monoclinic hafnium(IV) oxide in P21/c, No. 14, Ba_Hf-S_O, charge +1, spin 1/2, on the O site with 3 Hf at a mean 2.08 Å, about C1 symmetry, nucleus: Hf with 7 O at 2.09 to 2.27 Å and 1 S at 2.54 Å, 2.54 Å from the atom with the most spin | HSE (remark: this charge is never the stable one) | spin density integrated over the atom's Voronoi cell 0.000 electrons | d-orbital spin population in the atom's PAW sphere -0.001 electrons
rutile SnO2 in P42/mnm, F on O's site next to Ga on Sn's site, charge +1, spin 1/2, about Cs symmetry, nucleus: Sn with 6 O at 2.02 to 2.21 Å, 2.21 Å from the atom with the most spin | r²SCAN on HSE06 geometries | spin density integrated over the atom's Voronoi cell -0.007 electrons
4H-SiC in P63mc, Si on C's site next to Ti on Si's site, 4H polytype, charge -1, spin 1/2, on the quasi-cubic site of C and the quasi-cubic site of Si, about Cs symmetry, nucleus: Ti with 4 C at 1.98 to 2.36 Å and 3 Si at 2.35 to 2.64 Å, part of the defect and with the most spin | DD-PBE0 on HSE06 geometries | spin density integrated over the atom's Voronoi cell 0.586 electrons
HfZrO4 in Pc, Cr on Hf's site, polar orthorhombic phase, Hf and Zr in alternate (001) planes, charge -1, spin 3/2, about C1 symmetry, nucleus: Zr with 7 O at 2.04 to 2.27 Å, 3.36 Å from the atom with the most spin | r²SCAN on HSE06 geometries | spin density integrated over the atom's Voronoi cell 0.002 electrons
elemental silicon, Au_Si-Sn_Si, charge 0, spin 1/2, about Cs symmetry, nucleus: Si with 4 Si at 2.32 to 2.36 Å, 4.7 Å from the atom with the most spin, mean of 2 alike | DD-PBE0 on HSE06 geometries | spin density integrated over the atom's Voronoi cell 0.018 electrons
HfSiO4 in I41/amd, Al on Si's site next to F on O's site, charge -1, spin 1/2, about Cs symmetry, nucleus: Si with 4 O at 1.60 to 1.63 Å, 3.64 Å from the atom with the most spin, mean of 2 alike | HSE (remark: this charge is never the stable one) | spin density integrated over the atom's Voronoi cell 0.008 electrons | p-projected spin magnetization within the atom's PAW sphere 0.003 electrons | d-orbital spin population in the atom's PAW sphere 0.002 electrons
zinc-blende GaP in F-43m, Cd on Ga's site next to Zn on Ga's site, charge -1, spin 1/2, about Cs symmetry, nucleus: P with 3 Ga at 2.33 to 2.35 Å and 1 Cd at 2.51 Å, 4.07 Å from the atom with the most spin | PBEsol on HSE06 geometries | spin density integrated over the atom's Voronoi cell 0.071 electrons
hexagonal lanthanum sesquioxide, Hf_La-N_O, charge +1, spin 1/2, on the O site with 6 La at a mean 2.73 Å, about C1 symmetry, nucleus: La with 6 O at 2.36 to 2.77 Å and 1 N at 2.65 Å, 2.65 Å from the atom with the most spin | DD-PBE0 on HSE06 geometries (remark: this charge is never the stable one) | spin density integrated over the atom's Voronoi cell 0.039 electrons
rutile TiO2 in P42/mnm, Co on Ti's site, charge +2, spin 3/2, about Cs symmetry, nucleus: Co with 6 O at 1.81 to 1.91 Å, part of the defect, 1.83 Å from the atom with the most spin | HSE (remark: a lower, rearranged state exists) | spin density integrated over the atom's Voronoi cell 0.317 electrons | s-orbital spin population in the atom's PAW sphere -0.008 electrons | p-projected spin magnetization within the atom's PAW sphere -0.017 electrons | d-orbital spin population in the atom's PAW sphere 0.311 electrons
gallium monoarsenide, Au_Ga, charge +1, spin 3/2, about C3v symmetry, nucleus: Au with 4 As at 2.51 to 2.53 Å, part of the defect and with the most spin | PBEsol on HSE06 geometries (remark: the ground state is unsure; not a gapped ground state in this method) | spin density integrated over the atom's Voronoi cell 0.373 electrons
indium gallium zinc oxide in P2/m, No. 10, Li_Zn-Mg_Zn, Ga and Zn ordered in rows, charge 0, spin 1/2, about C1 symmetry, nucleus: Ga with 5 O at 1.87 to 2.11 Å, 1.91 Å from the atom with the most spin | PBEsol on HSE06 geometries | spin density integrated over the atom's Voronoi cell -0.007 electrons
zincblende Si0.5Ge0.5, Tc_Si, an ordered alloy, charge 0, spin 1/2, about D2d symmetry, nucleus: Si with 4 Ge at 2.40 Å, 7.84 Å from the atom with the most spin, mean of 4 alike | PBEsol on HSE06 geometries (remark: another electronic state than HSE06's; not a gapped ground state in this method) | spin density integrated over the atom's Voronoi cell 0.004 electrons
monoclinic zirconium(IV) oxide, Ca_Zr-F_O, charge 0, spin 1/2, on the O site with 3 Zr at a mean 2.09 Å, about C1 symmetry, nucleus: Ca with 1 F at 2.23 Å and 6 O at 2.26 to 2.40 Å, part of the defect, 2.36 Å from the atom with the most spin | PBEsol on HSE06 geometries (remark: this charge is never the stable one) | spin density integrated over the atom's Voronoi cell 0.015 electrons
sapphire (aluminum(III) oxide), Rh_Al, charge -3, spin 1/2, about C1 symmetry, nucleus: Rh with 3 O at 2.05 to 2.12 Å and 1 Al at 2.29 Å, part of the defect and with the most spin | HSE (remark: this charge is never the stable one) | spin density integrated over the atom's Voronoi cell 0.849 electrons | s-orbital spin population in the atom's PAW sphere 0.001 electrons | p-projected spin magnetization within the atom's PAW sphere 0.012 electrons | d-orbital spin population in the atom's PAW sphere 0.794 electrons
indium monophosphide, Fe_In, charge -1, spin 2, about D2d symmetry, nucleus: In with 4 P at 2.56 Å, 8.34 Å from the atom with the most spin, mean of 4 alike | PBEsol on HSE06 geometries (remark: a mean over unlike nuclei or directions; another electronic state than HSE06's) | spin density integrated over the atom's Voronoi cell 0.002 electrons
alpha-quartz silicon(IV) oxide, Ga_Si-P_Si, charge +1, spin 1/2, about C1 symmetry, nucleus: P with 4 O at 1.50 to 1.54 Å, part of the defect, 4.32 Å from the atom with the most spin | r²SCAN on HSE06 geometries (remark: HSE06, which gave the structure, may spread the hole too far) | spin density integrated over the atom's Voronoi cell 0.000 electrons
aluminium nitride, Be_Al-Ti_Al, charge +1, spin 1/2, about Cs symmetry, nucleus: Ti with 4 N at 1.91 Å, part of the defect, 5.0 Å from the atom with the most spin | PBEsol on HSE06 geometries | spin density integrated over the atom's Voronoi cell 0.006 electrons
diamond-cubic Ge in Fd-3m, Cd on Ge's site, at the measured lattice, charge 0, spin 1, about C3v symmetry, nucleus: Ge with 4 Ge at 2.45 to 2.46 Å, 3.94 Å from the atom with the most spin, mean of 6 alike | PBEsol on HSE06 geometries (remark: probably depends on the cell's size; sensitive to the k-mesh) | spin density integrated over the atom's Voronoi cell 0.028 electrons